Calculations on a surface Hf atom (bonded to 5 O, and to Cl of the adsorbate; 0.6 Å below the adsorbate-free surface's top heavy atom) beside intact adsorbed ZrCl4 on bare, unpassivated (001) surface of the monoclinic polymorph of HfO₂ (adsorbate coverage of 0.95 per nm²) with r2SCAN ΔSCF on r2SCAN+rVV10 geometries (remark: its lab check passed, but had no case like this; the surface is metastable, as it has a lower form; partly dissociated, with a bond stretched by over 18%; a bond of the surface opens; less sure for a transition metal in a compound) yield a ΔEB(Hf 4f7/2) relative to the substrate line of 0.22 eV, a Hf 4f7/2 core-level shift excluding final-state screening, relative to the same line of the substrate of 0.12 eV and a final-state contribution to the Hf 4f7/2 core-level shift relative to the substrate peak of 0.10 eV.